Al2Se3 (space group Cc, no. 9), self-trapped electron
functional: r2SCAN+rVV10
remark: no self-trapped carrier was found
trapping energy: 0.00 eV